amorphous Ti<sub>59</sub>Ta<sub>33</sub>Ni<sub>8</sub> | DFT (r2SCAN) (remark: a learned potential made the glass; some cells are partly ordered) | density: 9.01 g/cm³
amorphous ZnO-GeO<sub>2</sub>-WO<sub>3</sub>-In<sub>2</sub>O<sub>3</sub> (molar ratio 43.8:31.2:20.8:4.2) | r2SCAN+rVV10 (remark: a learned potential made the glass) | density: 5.58 g/cm³
amorphous Fe73Hf15Co12 | DFT (r2SCAN) (remark: a learned potential made the glass) | density: 9.384 g/cm³ | mean coordination: 12.58 | mean bond length: 2.663 Å | formation energy: 0.031 eV/atom
amorphous Te<sub>53</sub>Si<sub>25</sub>Ge<sub>22</sub> | r2SCAN+rVV10 (remark: a learned potential made the glass) | density: 4.72 g/cm³